First-principles data

We ran RPBE on Ti substituting for Cu at the Σ5 (310)[001] symmetric tilt grain boundary in θ-CuAl2 (one solute atom per 0.91 nm²) (remark: not checked against measurements; a lower, rearranged form isn't counted) and found that its minimum segregation energy over all sites, relative to a substitutional site in bulk CuAl₂ (negative if bound) is -0.34 eV.